Q: What does SevenNet-0 (machine-learned potential) give for TaCrCN (P3m1, no. 156) (remark: without LO-TO splitting)?
A: The highest zone-center phonon is 499 cm-1.